{"formula": "I substituting for one Si atom in the outermost layer of the Mo/Si-terminated tetragonal MoSi2(110) surface", "case": "I relaxes off the site", "xc": "rev-vdW-DF2", "z(I) − z(top atoms of clean surface) [angstrom]": 2.03, "I offset from the lattice site [angstrom]": 2.30, "nearest-neighbor I–Si distance [angstrom]": 2.76, "nearest-neighbor I–Mo distance [angstrom]": 3.05, "Bader net atomic charge Q(I) [e]": -0.40, "largest atomic displacement in the host lattice [angstrom]": 0.25}